Computed values

gaseous SiMeF, name: fluoro(methyl)silicon; binary-encounter-Bethe (BEB) theory on Hartree-Fock orbitals with an ωB97M-V threshold (remark: not checked against measurements); rate coefficient for ionization by electron impact (Maxwell–Boltzmann distribution, k_BT_e = 2 eV): 2.8e-16 m³/s; rate coefficient for ionization by electron impact (Maxwell–Boltzmann distribution, k_BT_e = 3 eV): 1.9e-15 m³/s; rate coefficient for ionization by electron impact (Maxwell–Boltzmann distribution, k_BT_e = 5 eV): 1e-14 m³/s; rate coefficient for ionization by electron impact (Maxwell–Boltzmann distribution, k_BT_e = 10 eV): 5e-14 m³/s
gaseous [AlMe2(OiPr)]2, name: isopropoxodimethylaluminium dimer; binary-encounter-Bethe (BEB) theory on Hartree-Fock orbitals with an ωB97M-V threshold (remark: not checked against measurements); rate coefficient for ionization by electron impact (Maxwell–Boltzmann distribution, k_BT_e = 2 eV): 5.9e-16 m³/s; rate coefficient for ionization by electron impact (Maxwell–Boltzmann distribution, k_BT_e = 3 eV): 5.3e-15 m³/s; rate coefficient for ionization by electron impact (Maxwell–Boltzmann distribution, k_BT_e = 5 eV): 3.9e-14 m³/s; rate coefficient for ionization by electron impact (Maxwell–Boltzmann distribution, k_BT_e = 10 eV): 2.2e-13 m³/s
gaseous SiF2(OH), name: difluoro(hydroxo)silicon; binary-encounter-Bethe (BEB) theory on Hartree-Fock orbitals with an ωB97M-V threshold (remark: not checked against measurements); rate coefficient for ionization by electron impact (Maxwell–Boltzmann distribution, k_BT_e = 2 eV): 8.1e-17 m³/s; rate coefficient for ionization by electron impact (Maxwell–Boltzmann distribution, k_BT_e = 3 eV): 6.3e-16 m³/s; rate coefficient for ionization by electron impact (Maxwell–Boltzmann distribution, k_BT_e = 5 eV): 4.4e-15 m³/s; rate coefficient for ionization by electron impact (Maxwell–Boltzmann distribution, k_BT_e = 10 eV): 2.8e-14 m³/s
gaseous BCl2(NH2), name: aminodichloroborane; binary-encounter-Bethe (BEB) theory on Hartree-Fock orbitals with an ωB97M-V threshold (remark: not checked against measurements); rate coefficient for ionization by electron impact (Maxwell–Boltzmann distribution, k_BT_e = 2 eV): 1.5e-16 m³/s; rate coefficient for ionization by electron impact (Maxwell–Boltzmann distribution, k_BT_e = 3 eV): 1.5e-15 m³/s; rate coefficient for ionization by electron impact (Maxwell–Boltzmann distribution, k_BT_e = 5 eV): 1.2e-14 m³/s; rate coefficient for ionization by electron impact (Maxwell–Boltzmann distribution, k_BT_e = 10 eV): 6.6e-14 m³/s
gaseous V(OiPr)3, name: triisopropoxovanadium; binary-encounter-Bethe (BEB) theory on Hartree-Fock orbitals with an ωB97M-V threshold (remark: not checked against measurements; Hartree-Fock's electronic state may differ from DFT's); rate coefficient for ionization by electron impact (Maxwell–Boltzmann distribution, k_BT_e = 2 eV): 5.1e-16 m³/s; rate coefficient for ionization by electron impact (Maxwell–Boltzmann distribution, k_BT_e = 3 eV): 4.2e-15 m³/s; rate coefficient for ionization by electron impact (Maxwell–Boltzmann distribution, k_BT_e = 5 eV): 3.1e-14 m³/s; rate coefficient for ionization by electron impact (Maxwell–Boltzmann distribution, k_BT_e = 10 eV): 1.8e-13 m³/s
gaseous SnH2(OMe)2, name: dihydridodimethoxotin; binary-encounter-Bethe (BEB) theory on Hartree-Fock orbitals with an ωB97M-V threshold (remark: not checked against measurements); rate coefficient for ionization by electron impact (Maxwell–Boltzmann distribution, k_BT_e = 2 eV): 2.5e-16 m³/s; rate coefficient for ionization by electron impact (Maxwell–Boltzmann distribution, k_BT_e = 3 eV): 2.2e-15 m³/s; rate coefficient for ionization by electron impact (Maxwell–Boltzmann distribution, k_BT_e = 5 eV): 1.5e-14 m³/s; rate coefficient for ionization by electron impact (Maxwell–Boltzmann distribution, k_BT_e = 10 eV): 8.4e-14 m³/s
gaseous ScFCl2, name: dichlorofluoroscandium; binary-encounter-Bethe (BEB) theory on Hartree-Fock orbitals with an ωB97M-V threshold (remark: not checked against measurements; Hartree-Fock's electronic state may differ from DFT's); rate coefficient for ionization by electron impact (Maxwell–Boltzmann distribution, k_BT_e = 2 eV): 1.3e-16 m³/s; rate coefficient for ionization by electron impact (Maxwell–Boltzmann distribution, k_BT_e = 3 eV): 1.4e-15 m³/s; rate coefficient for ionization by electron impact (Maxwell–Boltzmann distribution, k_BT_e = 5 eV): 1.1e-14 m³/s; rate coefficient for ionization by electron impact (Maxwell–Boltzmann distribution, k_BT_e = 10 eV): 6.4e-14 m³/s
gaseous InMe2Ph, name: dimethyl(phenyl)indium; binary-encounter-Bethe (BEB) theory on Hartree-Fock orbitals with an ωB97M-V threshold (remark: not checked against measurements); rate coefficient for ionization by electron impact (Maxwell–Boltzmann distribution, k_BT_e = 2 eV): 8.4e-16 m³/s; rate coefficient for ionization by electron impact (Maxwell–Boltzmann distribution, k_BT_e = 3 eV): 5.8e-15 m³/s; rate coefficient for ionization by electron impact (Maxwell–Boltzmann distribution, k_BT_e = 5 eV): 3.4e-14 m³/s; rate coefficient for ionization by electron impact (Maxwell–Boltzmann distribution, k_BT_e = 10 eV): 1.6e-13 m³/s
gaseous Ta(NtBu)(NMe2)3, name: (tert-butylimido)tris(dimethylamido)tantalum; binary-encounter-Bethe (BEB) theory on Hartree-Fock orbitals with an ωB97M-V threshold (remark: not checked against measurements; Hartree-Fock's electronic state may differ from DFT's); rate coefficient for ionization by electron impact (Maxwell–Boltzmann distribution, k_BT_e = 2 eV): 1.3e-15 m³/s; rate coefficient for ionization by electron impact (Maxwell–Boltzmann distribution, k_BT_e = 3 eV): 8.6e-15 m³/s; rate coefficient for ionization by electron impact (Maxwell–Boltzmann distribution, k_BT_e = 5 eV): 5.2e-14 m³/s; rate coefficient for ionization by electron impact (Maxwell–Boltzmann distribution, k_BT_e = 10 eV): 2.7e-13 m³/s
gaseous BCl2(StBu), name: (tert-butanethiolato)dichloroborane; binary-encounter-Bethe (BEB) theory on Hartree-Fock orbitals with an ωB97M-V threshold (remark: not checked against measurements); rate coefficient for ionization by electron impact (Maxwell–Boltzmann distribution, k_BT_e = 2 eV): 3.8e-16 m³/s; rate coefficient for ionization by electron impact (Maxwell–Boltzmann distribution, k_BT_e = 3 eV): 3.4e-15 m³/s; rate coefficient for ionization by electron impact (Maxwell–Boltzmann distribution, k_BT_e = 5 eV): 2.5e-14 m³/s; rate coefficient for ionization by electron impact (Maxwell–Boltzmann distribution, k_BT_e = 10 eV): 1.4e-13 m³/s
gaseous MgCpBr, name: bromo(cyclopentadienyl)magnesium; binary-encounter-Bethe (BEB) theory on Hartree-Fock orbitals with an ωB97M-V threshold (remark: not checked against measurements); rate coefficient for ionization by electron impact (Maxwell–Boltzmann distribution, k_BT_e = 2 eV): 7.1e-16 m³/s; rate coefficient for ionization by electron impact (Maxwell–Boltzmann distribution, k_BT_e = 3 eV): 5e-15 m³/s; rate coefficient for ionization by electron impact (Maxwell–Boltzmann distribution, k_BT_e = 5 eV): 2.9e-14 m³/s; rate coefficient for ionization by electron impact (Maxwell–Boltzmann distribution, k_BT_e = 10 eV): 1.3e-13 m³/s
gaseous B(allyl)Cl2, name: (allyl)dichloroborane; binary-encounter-Bethe (BEB) theory on Hartree-Fock orbitals with an ωB97M-V threshold (remark: not checked against measurements); rate coefficient for ionization by electron impact (Maxwell–Boltzmann distribution, k_BT_e = 2 eV): 2.6e-16 m³/s; rate coefficient for ionization by electron impact (Maxwell–Boltzmann distribution, k_BT_e = 3 eV): 2.3e-15 m³/s; rate coefficient for ionization by electron impact (Maxwell–Boltzmann distribution, k_BT_e = 5 eV): 1.7e-14 m³/s; rate coefficient for ionization by electron impact (Maxwell–Boltzmann distribution, k_BT_e = 10 eV): 9.5e-14 m³/s